DFT results

At the transition-state theory on HSE06-D3(BJ)//r2SCAN+rVV10 with a ωB97M-V cluster correction level, the etch step (*O)3SiF + HF(g) → (*O)2SiF2 + *OH (HF breaking the Si-O back bond; biaxially strained by +4%) on α-cristobalite SiO2(101) with 4.9 single silanols per nm² (1.76 nm² cell) (remark: r2SCAN+rVV10 missed its lab check on barriers; a higher saddle may lie on the way) shows a log base 10 of the number of barrier crossings per second per open site from the gas at 250 °C and 1 Torr of -6.4, a log base 10 of the number of barrier crossings per second per open site from the gas at 600 °C and 1 Torr of -2.8, a decadic logarithm of the barrier-crossing rate constant in s⁻¹ from the adsorbed state at 25 °C of -14.7, a decadic logarithm of the barrier-crossing rate constant in s⁻¹ from the adsorbed state at 250 °C of -3.0 and a decadic logarithm of the barrier-crossing rate constant in s⁻¹ from the adsorbed state at 600 °C of 3.3.